CsNb3O6 (P-62m, No. 189) by DFT (r2SCAN) -> formation energy from the elements -2.60 eV atom⁻¹
AlSn3I5Cl4 (P-3, No. 147) by DFT (r2SCAN) -> formation energy from the elements -0.95 eV atom⁻¹